Crystal & Space group & System & Method & Remark & Result \\
\hline
orthorhombic CrNi₃ & Pmmm, No. 47 & +1.5% biaxial strain in the (001) plane & optB86b-vdW & - & mean Fermi velocity ⟨vF⟩ 2.436 10⁵ m/s; largest single-site spin moment (m_max) 0.000 μB \\
B19 VPt & Pmma, No. 51 & +2.4% uniaxial strain along [100] & DFT-r2SCAN & - & mean Fermi velocity ⟨vF⟩ 3.181 10⁵ m/s; uniaxial stress σ (positive in tension) 8.158 GPa \\
tetragonal Au₂InBi & P4/mmm, No. 123 & -2.25% uniaxial strain along [100] & DFT-PBEsol & doubtful & mean Fermi velocity ⟨vF⟩ 9.950 10⁵ m/s \\
hexagonal PdSe & P6₃/mmc, No. 194 & - & DFT-r2SCAN & doubtful & mean Fermi velocity ⟨vF⟩ 4.598 10⁵ m/s \\